Simulation summary

- COOH adsorbed on Ru(0001) precovered with 1.9 (Cp) per nm², 1.59 nm² cell: r2SCAN+rVV10//rev-vdW-DF2 (remark: the same calculation in rev-vdW-DF2 missed its lab check on clean surfaces) formation energy referenced to gas-phase H₂O, CH₄ and H₂ 1.00 eV